r²SCAN run on RhGa₄ in P-42₁c finished: density of states within about 0.2 eV of the Fermi level = 0.259 states/eV per atom
r²SCAN run on Nb6Mo5Rh in Immm finished: density of states within about 0.4 eV of the Fermi level = 0.560 states/eV per atom
HSE06 run on BaPd₂Bi₃ in R-3m, neutral Cᵢ center, 24-atom supercell, referenced to the pure elements (remark: doubtful: it includes the strain energy of another functional's geometry) finished: formation energy = 5.49 eV
PBEsol+D3 run on CdSr2Ca2O5 in Cm (remark: doubtful: it includes the strain energy of another functional's geometry) finished: formation energy = -2.74 eV per atom
MACE-MPA-0 (machine-learned potential) run on ordered SrMg₀.₅Zn₀.₅ in P4/mmm finished: bulk modulus = 25 GPa
PBEsol run on Ta₃V₃Rh₂ in R32, neutral v_Ta center, 32-atom supercell, referenced to the pure elements finished: formation energy = 3.70 eV
mBEEF run on Y₃GeC(100) surface in Cmcm, slab thickness = 5.5 Å finished: density of states within about 0.4 eV of the Fermi level = 0.615 states/eV per atom
r2SCAN+D3(BJ) run on Pt2Se3S in P-3m1 finished: density = 8.902 g/cm³, mean distance to the nearest neighbour = 2.459 Å, lattice constant a = 7.357 Å, lattice constant c = 5.247 Å, mean distance from Se to its 3 nearest neighbours = 2.510 Å, mean distance from S to its 3 nearest neighbours = 2.398 Å
HSE06 run on Co₄Pt₅Zn(110) surface in P4/mmm, slab thickness = 5.7 Å finished: calculated band gap = 0.00 eV
HSE06+D3 run on copper aluminum telluride in Pm, free-standing 2D crystal, 1 monolayer (remark: doubtful) finished: calculated smallest direct gap = 1.871 eV [measured: bulk CuAlTe2 (I-42d): band gap = 2.06 eV (approximate)]
HSE06+BSE run on zirconium tungstate in P-3m1 finished: binding energy of the lowest direct exciton = 1.157 eV, energy of the lowest bright exciton = 4.081 eV, refractive index at 589 nm with excitons = 2.028
r2SCAN+rVV10 run on YPb₂SbO₆ in C2/m, neutral Y_Sb center, 40-atom supercell finished: net spin moment of the cell = 2 μB, largest spin moment on one atom = 0.321 μB
PET-OMAD-S (machine-learned potential) run on Pt₂Cu in Pnma finished: volume = 14.0 Å³ per atom
LDA run on cadmium tin diarsenide in P-4m2, neutral V_Cd center, 32-atom supercell, referenced to the pure elements (remark: doubtful) finished: formation energy = 1.62 eV
PBEsol run on Rb2Cu2STe in Amm2, neutral Cu-on-Te antisite, 36-atom cell, from the pure elements finished: formation energy = 4.01 eV
MACE-MPA-0 (machine-learned potential) run on Ag2HgGeS2Te2 in C2 finished: formation energy = -0.17 eV per atom
r²SCAN run on ordered Sb₃Te₀.₅Se₁.₅ in Pm finished: density of states within about 0.4 eV of the Fermi level = 0.398 states/eV per atom, energy of mixing from Sb3Te2 and Sb3Se2 in the R-3m structure = 2.627 meV/atom
BEEF-vdW run on Ni₂AuGa in P4/mmm (remark: doubtful: the average over energy may be far from the value at the Fermi level itself, and can even change the other way) finished: density of states within about 0.4 eV of the Fermi level = 0.656 states/eV per atom
HSE06 run on V₄AuAlC₂(11-20) surface in P-6m2, slab thickness = 5.8 Å finished: work function = 4.02 eV
r²SCAN run on InSnSe₃(001) surface in P-1, slab thickness = 21.6 Å (remark: doubtful: it includes the strain energy of another functional's geometry) finished: surface energy = 0.32 J/m²
HISS run on Ba2AuP, (110) film, about 8 Å thick (on the ordered crystal's own axes) finished: calculated smallest direct gap = 0.796 eV
r²SCAN run on HfSc₃Zn₂Al₆ in R3m finished: volume = 17.3 Å³ per atom
r²SCAN run on CuAl₂Se₃I(010) surface in Cm, slab thickness = 7.8 Å finished: mean distance to the nearest neighbour = 2.354 Å, distance between the film's outermost nuclei = 6.586 Å, shortest distance between two atoms = 2.257 Å
PBEsol run on ordered In₀.₄Ga₀.₆P₀.₄Sb₀.₆ in Cm, Mg_In center (next to 2 P and 2 Sb), 1 in every 6 substituted finished: calculated gap between filled and empty levels = 0.000 eV